Computed values

Crystal & Space group & System & Method & Phonon-limited resistivity at 77 K by Ziman's formula in r2SCAN, with any correction for spin-orbit coupling [μΩ cm] \\
\hline
Zr$_{5}$Pb$_{3}$O & P6$_{3}$/mcm, #193 & - & the Boltzmann equation for a metal (r2SCAN, scaled by Ziman's formula, with PBEsol's spin-orbit correction) & 17.41 \\
A15 V$_{3}$Sb & Pm$\bar{3}$n, #223 & - & the Boltzmann equation for a metal (r2SCAN, scaled by Ziman's formula, with PBEsol's spin-orbit correction) & 12.96 \\
YHfGa6 & P4/mmm & - & the Boltzmann equation for a metal (r2SCAN, scaled by Ziman's formula, with PBEsol's spin-orbit correction) & 3.32 \\
LaPtCuSn$_{2}$ & P2$_{1}$/m, #11 & - & the Boltzmann equation for a metal (r2SCAN, scaled by Ziman's formula, with PBEsol's spin-orbit correction) & 4.89 \\
Zr$_{2}$SnC MAX phase & P6$_{3}$/mmc, #194 & - & the Boltzmann equation for a metal (r2SCAN, scaled by Ziman's formula, with PBEsol's spin-orbit correction) & 2.70 \\
TiW$_{7}$ & Im$\bar{3}$m, #229 & - & the Boltzmann equation for a metal (r2SCAN, scaled by Ziman's formula, with PBEsol's spin-orbit correction) & 0.85 \\
rock-salt YBi & - & - & the Boltzmann equation for a metal (r2SCAN, scaled by Ziman's formula, with PBEsol's spin-orbit correction) & 6.01 \\
RbAgSn & I4/mmm, #139 & - & the Boltzmann equation for a metal (r2SCAN, scaled by Ziman's formula, with PBEsol's spin-orbit correction) & 7.17 \\
Li$_{5}$Tl$_{2}$ & R$\bar{3}$m, #166 & - & the Boltzmann equation for a metal (r2SCAN, scaled by Ziman's formula, with PBEsol's spin-orbit correction) & 4.60 \\
Mg$_{6}$Ag$_{5}$Tl & P4/mmm, #123 & spin-orbit: if heavy & the Boltzmann equation for a metal (r2SCAN, scaled by Ziman's formula, with PBEsol's spin-orbit correction) & 1.64 \\
Y$_{4}$SbSe$_{3}$ & R$\bar{3}$m, #166 & spin-orbit: if heavy & the Boltzmann equation for a metal (r2SCAN, scaled by Ziman's formula, with PBEsol's spin-orbit correction) & 9.80 \\
Zr$_{3}$Te$_{2}$ & I4/mmm, #139 & - & the Boltzmann equation for a metal (r2SCAN, scaled by Ziman's formula, with PBEsol's spin-orbit correction) & 9.79 \\
LuPdGa2 & Cmcm & - & the Boltzmann equation for a metal (r2SCAN, scaled by Ziman's formula, with PBEsol's spin-orbit correction) & 3.87 \\
Lu3S4 & I4/mmm & - & the Boltzmann equation for a metal (r2SCAN, scaled by Ziman's formula, with PBEsol's spin-orbit correction) & 3.81 \\
Mg$_{2}$Pt & I4/mcm, #140 & - & the Boltzmann equation for a metal (r2SCAN, scaled by Ziman's formula, with PBEsol's spin-orbit correction) & 1.85 \\